Calculated properties

compound & system & method & remark & result \\
\hline
HF-mediated Si–N bond cleavage in the SiF$_{3}$-NHSiH$_{3}$ cluster model of SiN_x in water & 1 M etchant, no further explicit water, associative path & LC-ωPBE-D3(BJ)/SMD//B3LYP-D4 & this method missed its lab check; no saddle was found, so a constrained structure stands in for it & Gibbs energy of the second transition state relative to the separated reactants (Si-N breaks, 25 °C) -8.2 kJ/mol \\
aqueous cleavage of the Hf-N bond of Hf(NH2)3-NHHf(NH2)3 (a cluster model of a nitrogen-rich nitride of Hf) by HF2⁻ & 3 additional explicit H₂O, etchant at 1 mol L⁻¹, path starting with binding of the new group at the metal center & LC-ωPBE-D3(BJ)/SMD//B3LYP-D4 & this method missed its lab check; includes the metal's uptake of water; the metal may hold too few waters; forms with a further bridge, which can be much lower, were left out & Gibbs energy of the second transition state relative to the separated reactants (H transfer, 25 °C) -400.8 kJ/mol; Gibbs energy of the third transition state relative to the separated reactants (Hf-F forms, 25 °C) -376.1 kJ/mol \\
silicon nitride wet-etch step in which water, aided by H$_{3}$PO$_{4}$, cleaves the Si-N bond of the model cluster Si(NH$_{2}$)$_{3}$-NH$_{2}$ in aqueous solution & associative attack at 1 molar etchant, with 3 more water molecules included explicitly & ωB97M-V/C-PCM//B3LYP-D4 & this method missed its lab check; in ωB97M-V/SMD it lies below a neighboring minimum, so is no barrier from that side & Gibbs energy of the second transition state relative to the separated reactants (2 H transfers, 25 °C) -2.6 kJ/mol \\
the aqueous oxidation of the In-P bond of In(OH)2(H2O)-PH2 (a cluster model of InP) by H2O2 & 6 further explicit waters, etchant at 1 mol/L, multistep oxidation & ωB97M-V/SMD//B3LYP-D4 & this method missed its lab check; probably too high, as this functional overestimates saddles with a long O-O bond; includes the metal's uptake of water; the metal may hold too few waters & Gibbs energy of the second transition state relative to the separated reactants (P-O forms, In-P breaks and O-O breaks, 25 °C) 101.3 kJ/mol \\
water-induced Si–O bond scission in aqueous Si(OH)$_{2}$F-OSi(OH)$_{3}$ (a molecular model of SiO$_{2}$) & +6 explicit H2O, pure H2O, associative & ωB97M-V/SMD//B3LYP-D4 & this method missed its lab check; in ωB97M-V/SMD it lies below a neighboring minimum, so is no barrier from that side & Gibbs energy of the second transition state relative to the separated reactants (H transfer, 25 °C) 33.3 kJ/mol; Gibbs energy of the fourth transition state relative to the separated reactants (Si-O breaks, 25 °C) 35.0 kJ/mol \\
Si–Ge bond cleavage in Si(GeH$_{3}$)(OH)$_{2}$-GeH$_{3}$ (a cluster model of SiGe) by F⁻ in aqueous solution & 1 M etchant, no further explicit water, associative path & ωB97M-V/C-PCM//B3LYP-D4 & this method missed its lab check; in ωB97M-V/SMD it lies below a neighboring minimum, so is no barrier from that side; with so few waters the separated reactants lie too high, so the etchant seems too reactive & Gibbs energy of the second transition state relative to the separated reactants (Si-Ge breaks, 25 °C) -63.7 kJ/mol \\
aqueous-phase HF attack that cleaves the Ti–O bond of the Ti-silicate model cluster TiF$_{3}$-OSi(OH)$_{3}$ & 3 additional explicit H₂O, etchant at 1 mol L⁻¹, path starting with binding of the new group at the metal center & ωB97M-V/SMD//B3LYP-D4 & this method missed its lab check; in ωB97M-V/SMD it lies below a neighboring minimum, so is no barrier from that side; includes the metal's uptake of water; the metal may hold too few waters; forms with a further bridge, which can be much lower, were left out & Gibbs energy of the second transition state relative to the separated reactants (H transfer, 25 °C) -42.8 kJ/mol \\
aqueous cleavage of the Si-H bond of SiF$_{3}$-H by OH⁻ with N(CH$_{3}$)$_{4}$⁺ & 3 additional explicit water molecules, 1 M preassociated etchant, associative pathway & PBE0-D3(BJ)/SMD//B3LYP-D4 & this method missed its lab check; in ωB97M-V/SMD it lies below a neighboring minimum, so is no barrier from that side & Gibbs energy of the second transition state relative to the separated reactants (Si-O forms, 25 °C) -42.0 kJ/mol \\
the aqueous cleavage of the Zr-O bond of Zr(OH)3-OZr(OH)3 (a cluster model of ZrO2) by H3PO4 & 4 further explicit waters, etchant at 1 mol/L, a path on which the metal first binds the new group & r2SCAN-D4/SMD//B3LYP-D4 & this method missed its lab check; in ωB97M-V/SMD it lies below a neighboring minimum, so is no barrier from that side; includes the metal's uptake of water; the metal may hold too few waters; forms with a further bridge, which can be much lower, were left out & Gibbs energy of the second transition state relative to the separated reactants (H transfer, 25 °C) -109.8 kJ/mol \\
oxidation by H$_{2}$O$_{2}$(aq) combined with F⁻ of the germanium-silicon bond in the Ge(SiH$_{3}$)$_{2}$(OH)-SiH$_{3}$ cluster used to model SiGe & 1 mol dm⁻³ preassociated etchant, 3 further water molecules treated explicitly, oxidation in more than one elementary step & LC-ωPBE-D3(BJ)/SMD//B3LYP-D4 & this method missed its lab check; no saddle was found, so a constrained structure stands in for it & Gibbs energy of the second transition state relative to the separated reactants (Ge-Si breaks, 25 °C) 62.7 kJ/mol; Gibbs energy of the third transition state relative to the separated reactants (Si-O forms and H transfer, 25 °C) 56.9 kJ/mol \\
Y–O bond cleavage in Y(OH)$_{2}$(H$_{2}$O)-OY(OH)$_{2}$(H$_{2}$O) (a cluster model of Y$_{2}$O$_{3}$) by F⁻ in aqueous solution & 3 additional explicit H₂O, etchant at 1 mol L⁻¹, path starting with binding of the new group at the metal center & ωB97M-V/C-PCM//B3LYP-D4 & this method missed its lab check; in ωB97M-V/SMD it lies below a neighboring minimum, so is no barrier from that side; includes the metal's uptake of water; the metal may hold too few waters; forms with a further bridge, which can be much lower, were left out & Gibbs energy of the second transition state relative to the separated reactants (Y-O breaks and H transfer, 25 °C) -122.5 kJ/mol \\
breaking of the Si-O bond of Si(OH)$_{3}$-OH with HF as the aqueous etchant & associative attack at 1 molar etchant, with 4 more water molecules included explicitly & r2SCAN-D4/SMD//B3LYP-D4 & this method missed its lab check; in ωB97M-V/SMD it lies below a neighboring minimum, so is no barrier from that side & Gibbs energy of the second transition state relative to the separated reactants (H transfer, 25 °C) 17.1 kJ/mol \\
reaction in which H$_{2}$SO$_{5}$ oxidizes the Si-Si bond of the silicon model cluster SiH(SiH$_{3}$)(OH)-SiH$_{3}$ in water & 1 mol dm⁻³ preassociated etchant, 3 further water molecules treated explicitly, oxidation in more than one elementary step & ωB97M-V/SMD//B3LYP-D4 & this method missed its lab check; probably too high, as this functional overestimates saddles with a long O-O bond & Gibbs energy of the second transition state relative to the separated reactants (2 Si-O bonds form, Si-Si breaks, O-O breaks and H transfer, 25 °C) 92.0 kJ/mol \\
water-induced Si–O bond scission in aqueous Si(OSiH$_{3}$)F$_{2}$-OSiH$_{3}$ (a molecular model of SiO$_{2}$) & +6 explicit H2O, pure H2O, associative & ωB97M-V/C-PCM//B3LYP-D4 & this method missed its lab check; in ωB97M-V/SMD it lies below a neighboring minimum, so is no barrier from that side & Gibbs energy of the second transition state relative to the separated reactants (2 H transfers, 25 °C) 36.5 kJ/mol \\
Al–Sb bond oxidation in Al(OH)$_{2}$(H$_{2}$O)-SbH$_{2}$ (AlSb cluster model) by aqueous H$_{2}$O$_{2}$ & 3 more waters included explicitly, 1 mol dm⁻³ etchant, oxidation proceeds stepwise & ωB97M-V/C-PCM//B3LYP-D4 & this method missed its lab check; includes the metal's uptake of water; the metal may hold too few waters & Gibbs energy of the second transition state relative to the separated reactants (H transfer, 25 °C) 21.6 kJ/mol; Gibbs energy of the third transition state relative to the separated reactants (Sb-O forms, Al-Sb breaks, O-O breaks and H transfer, 25 °C) 27.0 kJ/mol \\
Si-O hydrolysis at SiF$_{2}$-O in ring SiF$_{2}$O(SiH$_{2}$O) (model cluster of strained SiO$_{2}$), H$_{3}$PO$_{4}$-assisted, aqueous & associative attack at 1 molar etchant, with 3 more water molecules included explicitly & r2SCAN-D4/SMD//B3LYP-D4 & this method missed its lab check; in ωB97M-V/SMD it lies below a neighboring minimum, so is no barrier from that side & Gibbs energy of the second transition state relative to the separated reactants (Si-O breaks and 2 H transfers, 25 °C) -43.4 kJ/mol \\
aqueous-phase Al–N bond scission in the AlN cluster model Al(OH)$_{2}$(H$_{2}$O)-NHAl(OH)$_{2}$(H$_{2}$O) by CH3COOH & 3 additional explicit H₂O, etchant at 1 mol L⁻¹, path starting with binding of the new group at the metal center & ωB97M-V/C-PCM//B3LYP-D4 & this method missed its lab check; no saddle was found, so a constrained structure stands in for it; includes the metal's uptake of water; the metal may hold too few waters; forms with a further bridge, which can be much lower, were left out & Gibbs energy of the second transition state relative to the separated reactants (Al-N breaks, 25 °C) 14.6 kJ/mol \\
the aqueous cleavage of the Si-O bond of Si(OSi(OH)3)2F-OSi(OH)3 (a cluster model of SiO2) by OH⁻ & 3 further explicit waters, etchant at 1 mol/L, associative path & LC-ωPBE-D3(BJ)/SMD//B3LYP-D4 & this method missed its lab check; in ωB97M-V/SMD it lies below a neighboring minimum, so is no barrier from that side & Gibbs energy of the second transition state relative to the separated reactants (H transfer, 25 °C) 0.7 kJ/mol \\
aqueous oxidation of the Si-Sb bond of SiH2(OH)-SbH2 (a cluster model of antimony-doped silicon) by H2O2 with NH3 & 1 mol dm⁻³ preassociated etchant, 3 further water molecules treated explicitly, oxidation in more than one elementary step & LC-ωPBE-D3(BJ)/SMD//B3LYP-D4 & this method missed its lab check; in ωB97M-V/SMD it lies below a neighboring minimum, so is no barrier from that side & Gibbs energy of the second transition state relative to the separated reactants (Si-Sb breaks, 25 °C) 34.4 kJ/mol \\
aqueous F⁻/NH$_{4}$⁺ cleavage of the Ge–Ge bond in GeH(GeH$_{3}$)(OH)–GeH$_{3}$, a cluster model for germanium & 3 additional explicit water molecules, 1 M preassociated etchant, direct pathway without adduct formation & LC-ωPBE-D3(BJ)/SMD//B3LYP-D4 & this method missed its lab check; no saddle was found, so a constrained structure stands in for it & Gibbs energy of the second transition state relative to the separated reactants (Ge-O forms, 25 °C) 135.0 kJ/mol \\
attack by H$_{2}$O$_{2}$, with retention of its O–O bond, that ruptures the Sn–O bond of a Sn(OH)-OSnOH cluster representing SnO in aqueous medium & 3 additional explicit H₂O, etchant at 1 mol L⁻¹, path starting with binding of the new group at the metal center & PBE0-D3(BJ)/SMD//B3LYP-D4 & this method missed its lab check; in ωB97M-V/SMD it lies below a neighboring minimum, so is no barrier from that side; includes the metal's uptake of water; the metal may hold too few waters; forms with a further bridge, which can be much lower, were left out & Gibbs energy of the second transition state relative to the separated reactants (Sn-O forms and H transfer, 25 °C) -70.5 kJ/mol \\
aqueous Ga(OH)$_{2}$(H$_{2}$O)-PH$_{2}$ + H$_{3}$PO$_{4}$ reaction (Ga–P cleavage, GaP cluster model) & 3 additional explicit H₂O, etchant at 1 mol L⁻¹, path starting with binding of the new group at the metal center & ωB97M-V/SMD//B3LYP-D4 & this method missed its lab check; includes the metal's uptake of water; the metal may hold too few waters & Gibbs energy of the second transition state relative to the separated reactants (H transfer, 25 °C) 29.9 kJ/mol \\
aq. HO$_{2}$⁻ oxidation of GeH$_{2}$F-SiH$_{3}$ (Ge-Si bond, cluster model for SiGe) & 3 more waters included explicitly, 1 mol dm⁻³ etchant, oxidation proceeds stepwise & DLPNO-CCSD(T)/CBS//B3LYP-D4 plus ωB97M-V/SMD solvation & this method missed its lab check; the vibrations don't confirm a saddle & Gibbs energy of the second transition state relative to the separated reactants (Si-O forms and Ge-O breaks, 25 °C) 25.0 kJ/mol \\
the aqueous cleavage of the B-N bond of B(NH2)2-NHB(NH2)2 (a cluster model of boron nitride) by HF2⁻ & 3 further explicit waters, etchant at 1 mol/L, associative path & ωB97M-V/SMD//B3LYP-D4 & this method missed its lab check; in ωB97M-V/SMD it lies below a neighboring minimum, so is no barrier from that side & Gibbs energy of the second transition state relative to the separated reactants (H transfer, 25 °C) 51.9 kJ/mol; Gibbs energy of the third transition state relative to the separated reactants (H transfer, 25 °C) 50.0 kJ/mol \\
Si–O bond cleavage in Si(OSiH$_{3}$)F$_{2}$-OSiH$_{3}$ (a cluster model of SiO$_{2}$) by F⁻ in aqueous solution & A-type (associative) path, +1 explicit H2O, 1 M etchant & LC-ωPBE-D3(BJ)/SMD//B3LYP-D4 & this method missed its lab check; in ωB97M-V/SMD it lies below a neighboring minimum, so is no barrier from that side; with so few waters the separated reactants lie too high, so the etchant seems too reactive & Gibbs energy of the second transition state relative to the separated reactants (Si-O forms, 25 °C) -14.4 kJ/mol \\
aqueous-phase Ti–O bond scission by HF + H$_{3}$O⁺ in the TiO$_{2}$ model cluster Ti(OH)$_{3}$-OTi(OH)$_{3}$ & explicit solvation by 3 extra waters, 1 molar etchant in preassociated form, bond from metal to entering group formed first & ωB97M-V/C-PCM//B3LYP-D4 & this method missed its lab check; no saddle was found, so a constrained structure stands in for it; includes the metal's uptake of water; the metal may hold too few waters; forms with a further bridge, which can be much lower, were left out & Gibbs energy of the second transition state relative to the separated reactants (Ti-O breaks, 25 °C) -26.2 kJ/mol \\
aqueous Si-Br bond hydrolysis in the halogen-etched Si model cluster Si(SiH$_{3}$)$_{3}$-Br & +4 explicit H2O, pure H2O, associative & r2SCAN-D4/SMD//B3LYP-D4 & this method missed its lab check; in ωB97M-V/SMD it lies below a neighboring minimum, so is no barrier from that side & Gibbs energy of the second transition state relative to the separated reactants (Si-Br breaks and H transfer, 25 °C) 8.6 kJ/mol \\
aqueous cleavage of the Si-Si bond of SiH$_{3}$-SiH$_{3}$ (a cluster model of silicon) by F⁻ & 1 M etchant, no further explicit water, associative path & LC-ωPBE-D3(BJ)/SMD//B3LYP-D4 & this method missed its lab check; no saddle was found, so a constrained structure stands in for it; in ωB97M-V/SMD it lies below a neighboring minimum, so is no barrier from that side; with so few waters the separated reactants lie too high, so the etchant seems too reactive & Gibbs energy of the second transition state relative to the separated reactants (Si-Si breaks, 25 °C) 36.4 kJ/mol \\
the aqueous cleavage of the Ge-Ge bond of Ge(OGeH3)2(GeH3)-GeH3 (a cluster model of germanium under its native oxide) by HF & 3 further explicit waters, etchant at 1 mol/L, associative path & PBE0-D3(BJ)/SMD//B3LYP-D4 & this method missed its lab check; no saddle was found, so a constrained structure stands in for it & Gibbs energy of the second transition state relative to the separated reactants (Ge-Ge breaks, 25 °C) 127.1 kJ/mol \\
Si–Ge bond scission in aqueous SiH$_{3}$-GeH$_{3}$, a molecular model of SiGe, by H2O with the aid of H$_{3}$PO$_{4}$ & direct reaction in 1 M etchant without forming an adduct, 3 extra explicit solvent waters & ωB97M-V/SMD//B3LYP-D4 & this method missed its lab check; in ωB97M-V/SMD it lies below a neighboring minimum, so is no barrier from that side & Gibbs energy of the second transition state relative to the separated reactants (2 H transfers, 25 °C) 108.1 kJ/mol \\
aqueous cleavage of the Ge-Ge bond of Ge(OGeH3)(GeH3)2-GeH3 (a cluster model of germanium under its native oxide) by HF & direct reaction in 1 M etchant without forming an adduct, 3 extra explicit solvent waters & PBE0-D3(BJ)/SMD//B3LYP-D4 & this method missed its lab check; in ωB97M-V/SMD it lies below a neighboring minimum, so is no barrier from that side & Gibbs energy of the second transition state relative to the separated reactants (H transfer, 25 °C) 124.1 kJ/mol \\
aqueous cleavage of the Si-O bond of SiH2(SiH3)-OH (a cluster model of silicon) by F⁻ & associative attack at 1 molar etchant, with 3 more water molecules included explicitly & PBE0-D3(BJ)/SMD//B3LYP-D4 & this method missed its lab check; no saddle was found, so a constrained structure stands in for it; in ωB97M-V/SMD it lies below a neighboring minimum, so is no barrier from that side & Gibbs energy of the second transition state relative to the separated reactants (Si-O breaks and H transfer, 25 °C) 80.2 kJ/mol \\